[r²SCAN+rVV10] (111) surface of silicon with one H atop every top-layer Si atom, etch step (*Si)SiBr3 + HF(g) + H2O(g) → *SiH + H2O(g) + SiBr3F(g) (HF breaking the last Si-Si back bond, with H2O as the proton's relay), 1.15 nm² supercell: length of the new Si-H bond in the product = 1.50 Å